Relaxed structures from a DFT study of Hf on Al's site next to Hf on Al's site in Al2O3 (R-3c)

They can include metastable forms, forms that only their symmetry keeps from distorting, and reference structures, such as a clean host or a free molecule. Many lattices were held, and may come from another functional. Learned potentials proposed many of the starting structures, and made any amorphous part.

A supercell with the defect (74 Al, 2 Hf and 114 O atoms, charge -2), relaxed in r2SCAN:
190
Lattice="4.7596 10.9917 -4.3321 7.1393 -9.6178 -4.3321 -11.8989 -1.374 -4.3321" pbc="T T T"
Al -0.02 -0.01 -11.081
Al -0.005 -2.746 -10.589
Al -2.377 1.353 -10.595
Al 2.366 1.373 -10.584
O -3.11 -5.394 -9.756
O -0.915 -4.144 -9.772
O -3.103 -2.867 -9.756
O -3.306 -0.006 -9.755
O -0.719 1.27 -9.761
O -0.948 4.103 -9.753
O 1.655 -2.867 -9.747
O -0.723 -1.26 -9.749
O 4.017 -1.256 -9.75
O 1.46 0.003 -9.741
O 6.193 0.003 -9.738
O 4.015 1.27 -9.74
O -3.106 2.837 -9.74
O 1.646 2.838 -9.739
O -3.152 5.341 -9.733
Al -4.767 -5.513 -8.925
Al 0.014 -5.481 -8.913
Al -2.376 -1.371 -8.888
Al 2.381 -1.378 -8.911
Al 7.15 -1.374 -8.915
Al -4.752 2.74 -8.903
Al -0.002 2.747 -8.912
Al 4.751 2.749 -8.899
Al -2.477 6.837 -8.902
Al 9.529 0.001 -8.59
Al -2.382 -4.144 -8.459
Al -4.777 0.008 -8.451
Al -4.777 -8.256 -8.434
Al 2.407 -4.123 -8.436
Al 0.014 0 -8.434
Al 4.766 -0.001 -8.426
Al -2.382 4.111 -8.419
Al 2.377 4.143 -8.411
Al -4.782 8.261 -8.411
O -4.082 -4.265 -7.653
O -1.569 -2.704 -7.664
O -3.925 -1.4 -7.68
O -3.85 -9.621 -7.584
O -6.414 -8.361 -7.585
O -1.684 -8.339 -7.579
O -4.059 -6.78 -7.612
O 0.732 -6.759 -7.577
O -6.248 -5.523 -7.608
O -1.459 -5.491 -7.568
O 3.315 -5.496 -7.579
O 0.777 -4.256 -7.623
O 5.494 -4.237 -7.586
O 7.859 -2.656 -7.562
O -6.497 -2.634 -7.631
O 3.139 -2.638 -7.603
O 0.966 -1.386 -7.604
O 5.681 -1.378 -7.59
O 10.45 -1.377 -7.577
O -6.431 -0.098 -7.595
O -1.624 -0.071 -7.631
O 3.124 -0.103 -7.581
O 7.868 -0.124 -7.591
O -4.037 1.484 -7.582
O 0.739 1.492 -7.58
O 5.489 1.487 -7.582
O 10.241 1.489 -7.575
O -6.214 2.748 -7.57
O -1.456 2.749 -7.581
O 3.304 2.748 -7.583
O 8.054 2.76 -7.552
O -4.032 4.004 -7.58
O 0.718 4.027 -7.583
O 5.498 4.006 -7.571
O -6.397 5.596 -7.564
O -1.678 5.597 -7.561
O -3.866 6.863 -7.581
O -1.729 8.135 -7.576
O -4.044 9.745 -7.574
O 3.141 5.534 -7.486
O 0.827 6.946 -7.52
O -6.383 8.125 -7.534
Al -4.894 -2.76 -6.914
Al 4.773 -2.747 -6.753
Al 9.525 -2.733 -6.759
Al 7.156 1.356 -6.76
Al -7.15 -6.896 -6.736
Al -2.423 -6.868 -6.74
Al 2.396 -6.875 -6.72
Al 0.081 -2.79 -6.746
Al -7.142 1.388 -6.735
Al -2.382 1.364 -6.747
Al 2.391 1.385 -6.742
Al -4.765 5.489 -6.735
Al -0.009 5.523 -6.732
Al 4.779 5.487 -6.71
Al -2.391 9.647 -6.733
Al 0.057 -5.55 -6.274
Al -4.829 -5.495 -6.272
Al 4.767 -5.508 -6.265
Al 2.408 -1.36 -6.267
Al 7.15 -1.371 -6.278
Al -7.204 -1.336 -6.254
Al -4.751 2.748 -6.255
Al -9.527 2.753 -6.262
Al 0 2.757 -6.267
Al 4.774 2.751 -6.257
Al -2.388 6.882 -6.256
Al 7.134 6.86 -6.254
Al 2.424 -9.626 -6.205
Al 2.422 6.887 -6.168
Hf -2.381 -1.518 -6.019
O -3.794 -2.898 -5.601
O -3.188 -5.692 -5.48
O -5.697 -4.094 -5.451
O 1.641 -8.136 -5.395
O 6.412 -8.13 -5.422
O -0.928 -6.865 -5.41
O 3.858 -6.873 -5.409
O 1.702 -5.647 -5.421
O 6.409 -5.614 -5.434
O -0.41 -4.055 -5.427
O 4.055 -4.025 -5.422
O 1.623 -2.764 -5.408
O -8.101 -2.733 -5.408
O 6.213 -2.749 -5.429
O -10.256 -1.474 -5.399
O 4.044 -1.481 -5.436
O -5.625 -1.419 -5.407
O -0.377 -1.441 -5.43
O -7.914 0.146 -5.421
O 6.388 0.111 -5.445
O 1.714 0.151 -5.417
O -10.448 1.377 -5.422
O -5.723 1.41 -5.41
O -0.923 1.378 -5.426
O 3.852 1.391 -5.416
O 6.414 2.634 -5.411
O -7.884 2.657 -5.406
O -3.101 2.698 -5.422
O 1.656 2.654 -5.423
O -5.477 4.226 -5.422
O -0.721 4.237 -5.414
O 4.052 4.203 -5.38
O -3.302 5.505 -5.416
O 1.455 5.496 -5.4
O 6.233 5.475 -5.408
O -0.756 6.753 -5.394
O 1.635 8.303 -5.372
O 6.415 8.344 -5.4
O 3.996 -9.678 -5.349
O -3.229 0.294 -5.344
O 4.066 6.705 -5.334
O 3.925 9.636 -5.302
Hf -2.332 -3.918 -4.656
Al 4.759 -8.259 -4.565
Al 2.425 -4.17 -4.571
Al -9.547 0.007 -4.568
Al 4.749 0.006 -4.594
Al 0.081 0.064 -4.558
Al -2.367 4.144 -4.578
Al 2.388 4.128 -4.575
Al 4.763 8.241 -4.552
Al -4.866 0.04 -4.534
Al -4.918 -2.757 -4.156
Al 2.386 -6.894 -4.085
Al 4.735 -2.77 -4.12
Al 0.174 -2.725 -4.098
Al -7.188 1.403 -4.086
Al -2.414 1.42 -4.087
Al 2.402 1.397 -4.093
Al 0.007 5.496 -4.089
Al 4.767 5.489 -4.07
O 3.127 -5.409 -3.255
Al -2.41 -1.507 -3.257
O -1.428 0.037 -3.268
O 0.751 1.284 -3.262
O -1.643 2.865 -3.254
O 0.92 4.116 -3.25
O 0.995 -4.151 -3.233
O 3.131 -2.867 -3.226
O -4.216 -1.225 -3.234
O 0.783 -1.232 -3.217
O 3.291 0.017 -3.244
O -6.291 0.057 -3.235
O -4.049 1.287 -3.21
O 3.111 2.87 -3.245
O 3.104 5.375 -3.243
O -1.343 -2.956 -3
Al 2.39 -1.371 -2.379
Al 0.006 2.735 -2.408
Al -0.048 -0.053 -1.884
